When a $\mathrm{Au_{Se}}$ center (site 2 of 2) in SeO$_2$ [Pmc2$_1$, no. 26] (on 1 of 8 sublattice sites) is calculated with HSE06+D3, the theoretical largest eigenvalue gap in the neighborhood of the Fermi level is 2.025 eV, the theoretical HOMO-LUMO energy gap ΔE$_{HL}$ is 2.025 eV, the net spin magnetization integrated over the cell is 1 μ_B and the maximum site-projected spin moment is 0.349 μ_B. We ran r2SCAN on the CrPdAs (001) surface [Pnma, no. 62] (slab thickness = 11.3 Å) and found that its theoretical electronic band gap is 0.00 eV.